Computed values

Compound  System  Theory  Remark  Shortest C-Co distance from the solute [Å]  Shortest C-Si distance from the solute [Å]  q_Bader of the C solute [e]  V_Voronoi of the C solute [Å³]
C on the Si site at the Si-terminated CoSi2(111)/Si-terminated 3C-SiC(111) coincidence interface  most stable site, one solute atom per 1.10 nm², matched at 9:13 surface cells, rotated by 13.9°, SiC strained by 1.5% and 1.5%  DFT-r2SCAN  an idealized interface, with no sites tried inside the SiC  1.88  1.95  -1.64  9.9